Computed values

HSE predicts that a Ge vacancy near the interface of GeO2 on Ge(001) (2.1 Å into the Ge from interface 1, at a site bonded to 4 Ge) (remark: one site in one model; a metastable level; includes a wider rearrangement of the stack; its rebonding leaves an atom further out short of a bond; not converged with the cell's size; this method missed its lab check; includes rebonding) has a vertical trap level ET − EV(Ge) for charge -4 → -3 of 0.39 eV, an E(q = -3, geometry of q = -4) − E(q = -3, relaxed geometry) of 0.26 eV and a ΔQ between the relaxed geometries of charge states -3 and -4 of 15.9 amu^½ Å.